GGA-PBEsol run on β-BaF6Zr, -1.5% biaxial strain in the (001) plane finished: lowest zone-centre optic mode frequency (negative when imaginary) = 28.25 cm^-1